First-principles data

Calculations on a phosphorus dopant on a nitrogen site (P_N) in wurtzite aluminium nitride with DFT (r2SCAN) (remark: this charge state isn't settled) yield a net atomic charge of P from Bader analysis, defect charge state +6 of 2.05 e, a net atomic charge of P from Bader analysis, defect charge state +3 of -0.54 e, a net atomic charge of P from Bader analysis, defect charge state +1 of -1.88 e and a net atomic charge of P from Bader analysis, defect charge state 0 of -2.37 e.

With transition-state theory on optB88-vdW//r2SCAN+rVV10, we obtain for the reaction N-H* + MoCl5 → N-MoCl4* + HCl at a full inhibitor layer of butanoic acid (bound by nPrCOOH + NH2* → C4H7O2* + NH3; 4.3 per nm²) on a-Si3N4 with 4.3 NH2/nm² and 4.3 NH/nm² (1.16 nm² supercell, gas pressure 10 Pa) (remark: not checked against measurements; from a constrained structure, not a true saddle; its edge-sharing tetrahedra may be unusually reactive; its electronic state is in doubt; one patch of a glass that a learned potential made; the separated products may be too high; the slab has a lower form; with estimated vibrations) a lg(r_net / s⁻¹) per site, competing pathways excluded, T = 250 °C of -13.2, a lg(r_net / s⁻¹) per site, competing pathways excluded, T = 400 °C of -10.7 and a lg(r_net / s⁻¹) per site, competing pathways excluded, T = 550 °C of -9.1.

With DFT (r2SCAN), we obtain for copper at an interstitial site (Cu_i) in alpha-quartz silicon(IV) oxide (P3221) (total magnetic moment 0 μB for q = +1 and 1 μB for q = 0) (remark: one charge is never the lowest (negative U)) a configuration coordinate displacement ΔQ for the +1/0 transition of 8.93 amu^½ Å and a peak atomic displacement for the +1/0 charge-state pair of 0.93 angstrom.

With PBE0-D3(BJ)//ωB97X-D3(BJ), we obtain for the gas-phase ionizing electron–InCl2(NiPr2) collision yielding InCl2 + NiPr2⁺ + 2e (fragment ion rearranged) (remark: not checked against measurements) a minimum energy thermochemically required for the reaction at 0 K of 7.44 eV.